First-principles data

With LDA, we obtain for Zr₃Ta₃N (Fd3̄m) a magnetic moment of 0.00 μB/atom.